We ran vdW-DF-C09 on AsCu$_3$Se$_4$ [P-43m] and found that its formation energy per atom is 0.02 eV per atom. As measured, AsCu3Se4 (I-42m) has a formation enthalpy of -157.2 kJ/mol, or -0.2037 eV/atom (298 K, EMF).